crystal  symmetry  system  theory  remark  result
hexagonal BN  -  B antisite on the N site, at the measured lattice, charge +1, spin 1/2, about C1 symmetry, nucleus: B with 2 N at 1.44 to 1.45 Å and 1 B at 1.69 Å, 1.69 Å from the atom with the most spin  r2SCAN on HSE06 geometries  the state is in doubt  quadrupole coupling eQVzz/h of ¹¹B 4.44 MHz; net spin on the atom (in its Voronoi cell) 0.008 electrons
amorphous oxide with a metal composition of In:Ga:Zn = 10:1:1  -  In atom (bonded to 6 O; 3.51 Å from the defect) at an O vacancy holding two H (charge 0; as two H on metals; the missing O was bonded to 2 Ga and 1 Zn; nearest metals Ga at 1.6 Å, Ga at 2.1 Å, Zn at 2.1 Å, Ga at 3.2 Å and In at 3.5 Å)  LAK on r2SCAN geometries  such values missed their lab check, which had only other elements; a learned potential made the glass; includes a lasting rearrangement of the glass  quadrupole coupling C_Q of ¹¹⁵In 209 MHz
polar orthorhombic ZrO2 (space group Pca2_1) with 6.25% of the cations replaced by Al and 3.12% of the anions replaced by Cl  -  cell and ions relaxed to zero stress, single Zr30Al2O62Cl2 SQS cell, single-domain state, 1 along the long axis, 3 along P measured from the fluorite phase  DFT (LDA)  not checked against measurements  elastic constant C11 338 GPa; elastic constant C22 371 GPa; elastic constant C33 364 GPa; elastic constant C23 125 GPa; elastic constant C13 102 GPa; elastic constant C12 137 GPa
(110)-oriented α-PdCl2  -  reaction Pd(PEt3)2* + 2 Cl* → Pd vacancy + PdCl2(PEt3)2(g) at a top Pd atom (originally bonded to 4 Cl), in-plane supercell area: 1.55 nm2  rev-vdW-DF2//r2SCAN+rVV10  not checked against measurements  desorption energy of the etch product 2.95 eV
gas-phase ligand exchange between InHF2 and SiH4 to form InH2F and SiH3F  -  -  CCSD(T)//ωB97X-D3(BJ)  not checked against measurements  reaction enthalpy at 298 K -68.7 kJ/mol
(101) surface of α-cristobalite SiO2 with 4.9 Q³ silanols/nm²  -  band of the bend of OH bonded to Hf and Si (mixed with the Si-O stretch of OH bonded to Si; bend of OH bonded to Si; the higher in wavenumber of 2 such; 2 modes per cell) at the reacting site before the step Hf-O-H* + ZrCl4 → Hf-O-ZrCl3* + HCl (earlier: HfCl4 binds at O-H and loses Cl as HCl, then H2O replaces the grafted group's Cl with OH, releasing HCl (three times)), slab model with a cell area of 1.6 nm²  r2SCAN+rVV10  such values missed their lab check in r2SCAN+rVV10  harmonic wavenumber (intensity-weighted mean) 1004 cm-1
amorphous oxide with a metal composition of In:Ga:Zn = 1:3:2  -  O atom (bonded to 1 In, 1 Ga and 1 Zn; 2.91 Å from the defect) at an O vacancy with one H 3.6 Å away (charge -1; as H on metal; the missing O was bonded to 1 Ga and 3 Zn; the metals nearest to the vacant site are Zn at 1.2 Å, Ga at 1.6 Å, Zn at 2.4 Å, Ga at 3.0 Å and Ga at 3.5 Å)  DFT (r2SCAN)  not checked against measurements; a learned potential made the glass; metals trap two of the electrons, and in HSE06 such forms are almost never as stable as charge +1; without the cell's charged background, about 0.2 eV higher per unit of positive charge; with the core hole its sign may differ  initial-state O 1s binding-energy shift (relative to its element's mean in the defect-free film) -0.20 eV; initial-state O 1s binding-energy shift (relative to the same atom without the defect) 0.04 eV
Ru  P63/mmc  C-O pair (interstitial C and interstitial O), 96-site supercell  PBEsol on rescaled r2SCAN geometries  not checked against measurements; may not be converged with the cell's size  binding energy (of the most stable configuration found, positive if they attract) 0.021 eV
a-Ga2O3  -  O atom (bonded to 3 Ga; 2.45 Å from the defect) (the higher in shift of 2 such) at an O vacancy holding two H (charge 0; as two H on metals; the missing O was bonded to 3 Ga; nearest metals Ga at 1.9 Å, Ga at 2.2 Å, Ga at 2.6 Å, Ga at 2.7 Å and Ga at 2.9 Å)  DFT (r2SCAN)  not checked against measurements; a learned potential made the glass; with the core hole its sign may differ  initial-state O 1s binding-energy shift (relative to its element's mean in the defect-free film) 0.60 eV; initial-state O 1s binding-energy shift (relative to the same atom without the defect) 0.00 eV
OsSi  Pm-3m  interstitial C next to a vacancy of Os  RPBE + defect scattering theory  not checked against measurements; spin-orbit coupling would change it  residual resistivity in the dilute limit 18.0 μΩ cm per at.%
transition state of the gas-phase ligand exchange SiH(CH3)2(N(CH3)2) + Al(CH3)3 → Si(CH3)3(N(CH3)2) + AlH(CH3)2  -  reaction path with 2S+1 = 1  ωB97X-D3(BJ)  -  magnitude of the imaginary frequency 125 cm-1; N-Al distance (additional bond between the two reactants) 1.98 Å; N-Al Mayer bond order (additional bond between the two reactants) 0.59; Si-Al distance (additional bond between the two reactants) 2.53 Å; Si-Al Mayer bond order (additional bond between the two reactants) 0.23; total Hirshfeld charge on the first reactant's atoms 0.00 e
gaseous RuOBr  -  name: bromooxoruthenium  binary-encounter-Bethe (BEB) theory on Hartree-Fock orbitals with an ωB97M-V threshold  not checked against measurements; its ionization threshold is unsure; a ground state's spin is unsure  total electron-impact ionization cross section at 10 eV 0.0705 Å²; total electron-impact ionization cross section at 12 eV 0.630 Å²